Simulation summary

crystal, case, theory, remark, squared thickness-mode coupling factor k_t² [%]
"ZnO:Se (wurtzite, 4.17% of anion sites substituted)", unstrained Zn48O46Se2 supercell, HSE06 hybrid DFT, not checked against measurements, 6.6